Y₆CO₂N₃ [C2/m]; DFT (r2SCAN); reflectance at a wavelength of 450 nm 18 %; reflectance at a wavelength of 550 nm 19 %; reflectance at a wavelength of 633 nm 19 %; reflectance at a wavelength of 650 nm 18 %
BiSF [Pnma]; r2SCAN+rVV10; band gap pressure coefficient -13.7 meV/GPa; computed band gap volume deformation potential 0.61 eV; computed hydrostatic deformation potential of the lowest direct gap (dE/d ln V) 0.68 eV; inverse volume compressibility 44.8 GPa
Sc-Mg-Al compound ScMgAl [P6₃/mmc]; DFT (r2SCAN); plasma frequency 3.90 eV; rms band velocity at the Fermi level 4.02 ×10⁵ m/s; ρλ 14.8 ×10⁻¹⁶ Ω m²; ħω_p,min 3.68 eV; maximum plasma energy ħω_p 4.32 eV; ρλ product along the best axis 11.9 ×10⁻¹⁶ Ω m²
rubidium manganese plutonium iodide (RbMn₂PuI₈) [P3̄]; r2SCAN+U; E_VBM − E_VBM(opposite spin) 0.24 eV; opposite-spin conduction band edge above the CBM 1.71 eV
Ti₄Ta₂Si₃C₃ [C2/c]; DFT (r2SCAN); imaginary part of the interband dielectric function at 0.5 eV 26; imaginary part of the interband dielectric function at 0.75 eV 24; imaginary part of the interband dielectric function at 1 eV 23; imaginary part of the interband dielectric function at 1.25 eV 22; imaginary part of the interband dielectric function at 1.5 eV 26; imaginary part of the interband dielectric function at 2 eV 16
La-Pd-In compound LaPd₄In₃ [R3̄m]; DFT (r2SCAN); average volume of lanthanum atoms by Bader partitioning 22.7 Å^3; average volume of palladium atoms by Bader partitioning 21.2 Å^3; average volume of indium atoms by Bader partitioning 17.9 Å^3
LaRhAuGa2 [P4/nmm]; DFT (r2SCAN); number of 5d electrons per lanthanum atom in filled states 2.0; band center ε_5d − EF of occupied La states -2.56 eV; number of 4f electrons per lanthanum atom in filled states 0.2; band center ε_4f − EF of occupied La states -1.78 eV; number of 4d electrons per rhodium atom in filled states 8.4; band center ε_4d − EF of occupied Rh states -2.44 eV
chromium vanadium sulfide (Cr₂V₄S₉) [C2/c]; DFT (r2SCAN); average Cr Bader charge 1.39 e; average V Bader charge 1.52 e; average S Bader charge -0.98 e
La-Au-Sn compound La₈AuSn₂ [C2/m]; DFT (r2SCAN); EFG Vzz (Sn) 5.96 ×10²¹ V/m²; asymmetry parameter of the electric field gradient at Sn 0.48
Rb-K-Bi compound RbK₂Bi [Fm3̄m]; hybrid DFT (HSE06); computed electronic band gap 0.8 eV
strontium manganese phosphide (SrMn₂P₂) [I4/mmm]; r2SCAN shifted to the HSE06 gap; ordinary-ray index of refraction at a wavelength of 589 nm 3.65; refractive index along the c axis at 589 nm 3.63
samarium bromide (SmBr₃) [Cmcm]; r2SCAN+rVV10; CB effective mass mn* within the layers 1.1 m_e; m*_DOS (electrons) 1.2 m_e; effective density of states for electrons at T = 300 K 3.4e+19 per cm³; splitting between the lowest and second-lowest conduction bands 0.18 eV; effective mass of a hole (m*h) 0.99 m_e; in-plane hole effective mass 0.76 m_e